1. monoclinic Zn$_{9}$GeF$_{20}$ (space group C2/m, #12): hybrid DFT (HSE06) magnetization M 0.0 μ_B/atom
2. cupromolybdite (Cu$_{3}$Mo$_{2}$O$_{9}$): DFT (r2SCAN) magnetization M 0.0 μ_B/atom
3. ErNi2Al intermetallic (space group P63/mmc, #194): DFT (r2SCAN) B$_{0}$ 102 GPa
4. triclinic BeHf$_{4}$Zr$_{2}$Cl$_{12}$ (space group P1, #1): hybrid DFT (HSE06) theoretical band gap E$_{g}$ 1.6 eV
5. Ca4MgSe5 (space group I4/m): DFT (r2SCAN) density 3.85 g/cm^3, formation energy with respect to competing phases 27 meV atom⁻¹, cohesive energy per atom 4.40 eV/atom
6. tetragonal ErW$_{7}$Ir$_{2}$ (space group P4/mmm, #123): DFT (r2SCAN) modulus of rigidity 104 GPa, E-modulus 276 GPa
7. orthorhombic Er$_{3}$Zn$_{4}$Si$_{4}$ (space group Fmm2, #42): DFT (r2SCAN) mean surface energy of the equilibrium morphology 1.00 J/m^2, relative area of the most exposed facet family in the Wulff construction 45 %, equilibrium morphology flatness 2.05, elongation of the Wulff shape 1.04, sphericity of the equilibrium crystal shape 0.86, formation energy of a 5 nm nanoparticle -0.358 eV/atom
8. cubic BaTcO$_{3}$ (space group Pm$\bar{3}$m, #221): DFT (r2SCAN) density 7.17 g/cm^3, formation energy with respect to competing phases -69 meV atom⁻¹, cohesive energy per atom 5.76 eV/atom
9. TlBa4InTa2O12 (space group P4/m): hybrid DFT (HSE06) theoretical band gap E$_{g}$ 3.9 eV
10. cubic ScNi$_{5}$ (space group F$\bar{4}$3m, #216): DFT (r2SCAN) modulus of rigidity 87 GPa, E-modulus 224 GPa
11. TlInCl2 (space group Fm-3m), ion: Cl, by: vacancy, directions: 3: r2SCAN+rVV10 (on a learned potential's structures, which DFT didn't relax again where its forces were small, with any size correction from that potential's own relaxations) chlorine vacancy migration energy for three-dimensional diffusion 0.20 eV
12. monoclinic Ca$_{5}$Ag$_{12}$CdTe$_{12}$ (space group C2/m, #12): HSEsol magnetization M 0.0 μ_B/atom